Calculated properties

1. NiRu [R-3m], on the lattice of NiCu: DFT-LDA DOS within ~0.2 eV of E$_F$ 1.028 states/eV per atom, average Fermi velocity 4.504 10⁵ m/s, largest local spin magnetic moment μ$_{spin}$ 0.000 Bohr magnetons
2. AuCuSn$_2$ [P$\bar{3}$m1, No. 164], (10$\bar{1}$0) in-plane biaxial strain of -1.6%: PET-MAD-S 1.6 (machine-learned potential) average volume per atom 20.4 Å3/atom
3. ZnAl2SiO6 [P-3m1]: PBE+D3(BJ) reciprocal of the direction-averaged inverse hole effective mass 1.369 m₀
4. AuFeOS [R3m, No. 160]: rev-vdW-DF2 largest local spin magnetic moment μ$_{spin}$ 1.695 Bohr magnetons